formula; system; functional; remark; ΔE_seg relative to the lowest-energy bulk site in RuAl (negative values favor segregation) [eV]
carbon incorporated interstitially at the asymmetric Σ75 (3 -4 0)/(2 -11 10) interface between CsCl-type RuAl grains misoriented by 52.2°; number 40 of 125 candidate sites, most stable first, ranked by a machine-learned force field, solute areal density 0.75 nm⁻²; GGA-PBEsol; "not checked against measurements; the solute changed the boundary's structure"; -0.14